Calculated properties

TiSb2O6F2 (P-3) | rVV10 | shear modulus (Hill average) 13.34 GPa | Young's modulus (Hill average) 34.55 GPa | elastic constant C11 60.38 GPa | elastic constant C12 15.19 GPa | elastic constant C13 17.68 GPa
TaNSe (R-3m), cell parameters taken from TaNS | HSE06+D3(BJ) | calculated smallest direct gap 0.642 eV